We ran HSE on Au in Fm-3m and found that its electronic density of states near the Fermi level (within about 0.2 eV) is 0.235 states/eV per atom and its mean magnitude of the group velocity on the Fermi surface is 16.32 10⁵ m/s.

When Ni2LaSi2 in I4/mmm is calculated with DFT-LDA, the electronic density of states near the Fermi level (within about 0.2 eV) is 0.796 states/eV per atom.

We ran r²SCAN on Nb3B2 in P4/mbm and found that its electronic density of states near the Fermi level (within about 0.2 eV) is 0.270 states/eV per atom.

We ran r²SCAN on NiPtCu8 in P4/m (+1.6% biaxial strain in the (001) plane) (remark: doubtful) and found that its electronic density of states near the Fermi level (within about 0.2 eV) is 0.419 states/eV per atom.

When Hf2CS MAX phase in P63/mmc is calculated with PBEsol+SOC, the electronic density of states near the Fermi level (within about 0.2 eV) is 0.181 states/eV per atom.

We ran HISS on La3As2S in Immm and found that its electronic density of states near the Fermi level (within about 0.2 eV) is 0.230 states/eV per atom.

We ran r²SCAN on AuNb5 in P4/mmm and found that its electronic density of states near the Fermi level (within about 0.2 eV) is 0.998 states/eV per atom.

We ran OFR2 on AlHf5C2 in P-6m2 and found that its electronic density of states near the Fermi level (within about 0.2 eV) is 0.380 states/eV per atom.

When Hf2ZrTaSi2 in Fmm2 is calculated with GGA-PBEsol, the electronic density of states near the Fermi level (within about 0.2 eV) is 0.412 states/eV per atom, the Hill-averaged shear modulus G_H is 113.1 GPa, the Young's modulus (Voigt–Reuss–Hill average) is 275.4 GPa, the Drude plasma energy ħω_p averaged over directions is 3.358 eV, the ρ_0λ averaged over transport directions is 20.04 10⁻¹⁶ Ω m² and the Poisson's ratio from the Hill-averaged bulk and shear moduli is 0.218.

When D022 Pd3V in I4/mmm (+1% biaxial strain in the (001) plane) is calculated with AM05+SOC, the electronic density of states near the Fermi level (within about 0.2 eV) is 0.874 states/eV per atom, the maximum site-projected spin moment is 0.454 Bohr magnetons and the maximum absolute m_orb over all atomic sites is 0.008 Bohr magnetons.

When Ni2PtMo in I4/mmm is calculated with LAK, the electronic density of states near the Fermi level (within about 0.2 eV) is 0.739 states/eV per atom and the mean magnitude of the group velocity on the Fermi surface is 3.656 10⁵ m/s.

When Hf4CO3 in P4/mmm is calculated with DFT-LDA, the electronic density of states near the Fermi level (within about 0.2 eV) is 0.381 states/eV per atom.

When Al4Zn2Y2SiGe in Amm2 is calculated with HSE, the electronic density of states near the Fermi level (within about 0.2 eV) is 0.423 states/eV per atom.

We ran HSE on Ta7Mo in Cmmm and found that its electronic density of states near the Fermi level (within about 0.2 eV) is 0.975 states/eV per atom.

We ran LDA (VWN) on Hg3K6O in C2/m (at 1 GPa) and found that its electronic density of states near the Fermi level (within about 0.2 eV) is 0.543 states/eV per atom.

When Ga4Co3Mn in P4/mmm (+3% uniaxial strain along [001]) is calculated with GGA-PBEsol, the electronic density of states near the Fermi level (within about 0.2 eV) is 0.418 states/eV per atom, the spin polarization near E_F is -9.84 %, the maximum site-projected spin moment is 2.458 Bohr magnetons, the strain energy is 2.458 meV per atom and the applied uniaxial stress (σ > 0 for tension) is 2.375 GPa.

When MgSiN2 in R-3m is calculated with DFT-LDA, the electronic density of states near the Fermi level (within about 0.2 eV) is 0.071 states/eV per atom.

We ran mBEEF on Sn2PbBeTe4 in P2/m and found that its electronic density of states near the Fermi level (within about 0.2 eV) is 0.098 states/eV per atom.

Experimentally, Mn2N (ξ-Fe2N type, Pbcn) has an ordered moment of 1.4 μB (for Mn, 230 K, neutron diffraction). We ran revTPSS on Mn2N in Pnnm and found that its electronic density of states near the Fermi level (within about 0.2 eV) is 0.581 states/eV per atom, its spin polarization near E_F is -20.33 % and its maximum site-projected spin moment is 2.270 Bohr magnetons.

When CuNiIr in I4mm (at 7.5 GPa) is calculated with MS0, the electronic density of states near the Fermi level (within about 0.2 eV) is 1.114 states/eV per atom and the mean magnitude of the group velocity on the Fermi surface is 3.164 10⁵ m/s.

We ran r2SCAN+rVV10 on CuAl2-type NiTa2 in I4/mcm and found that its electronic density of states near the Fermi level (within about 0.2 eV) is 0.869 states/eV per atom.

We ran r2SCAN+rVV10 on VS2 in P63mc and found that its electronic density of states near the Fermi level (within about 0.2 eV) is 0.360 states/eV per atom, its spin polarization near E_F is 68.82 % and its maximum site-projected spin moment is 1.046 Bohr magnetons.

We ran GGA-PBEsol on RbBC in P63/mmc and found that its electronic density of states near the Fermi level (within about 0.2 eV) is 0.073 states/eV per atom, its Hill-averaged shear modulus G_H is 96.68 GPa, its Young's modulus (Voigt–Reuss–Hill average) is 229.5 GPa, its elastic constant C11 is 377.6 GPa, its elastic constant C12 is 75.62 GPa and its elastic constant C13 is -1.27 GPa.

We ran DFT-LDA on CuRhTi4 in P4/mmm and found that its electronic density of states near the Fermi level (within about 0.2 eV) is 0.612 states/eV per atom.

When Ir6MoZr in P4/mmm is calculated with DFT-LDA, the electronic density of states near the Fermi level (within about 0.2 eV) is 0.440 states/eV per atom.

We ran HSE on Y2ZrN3 in I4/mmm and found that its electronic density of states near the Fermi level (within about 0.2 eV) is 0.163 states/eV per atom.

When Cu2AgRh in Pmm2 is calculated with r²SCAN, the electronic density of states near the Fermi level (within about 0.2 eV) is 0.756 states/eV per atom, the mean magnitude of the group velocity on the Fermi surface is 3.520 10⁵ m/s, the Drude plasma energy ħω_p averaged over directions is 5.292 eV and the ρ_0λ averaged over transport directions is 8.575 10⁻¹⁶ Ω m².

We ran MS-PBEl on Mo3CrZrHf in R3m (remark: doubtful: the average over energy may be far from the value at the Fermi level itself, and can even change the other way) and found that its electronic density of states near the Fermi level (within about 0.2 eV) is 0.568 states/eV per atom.

When MoGeSi in C2/c is calculated with mBEEF, the electronic density of states near the Fermi level (within about 0.2 eV) is 0.249 states/eV per atom.

When Zn2Pt4ScYSr2 in C222 is calculated with r2SCAN+rVV10, the electronic density of states near the Fermi level (within about 0.2 eV) is 0.469 states/eV per atom.

We ran GGA-PBEsol on Pd2NbHf3 in P4mm and found that its electronic density of states near the Fermi level (within about 0.2 eV) is 0.646 states/eV per atom, its Hill-averaged shear modulus G_H is 51.86 GPa, its Young's modulus (Voigt–Reuss–Hill average) is 140.2 GPa, its elastic constant C11 is 235.9 GPa, its elastic constant C12 is 97.95 GPa and its elastic constant C13 is 144.7 GPa.

We ran vdW-DF2 on TiPd2 in I4/mmm and found that its electronic density of states near the Fermi level (within about 0.2 eV) is 0.751 states/eV per atom and its mean magnitude of the group velocity on the Fermi surface is 2.811 10⁵ m/s.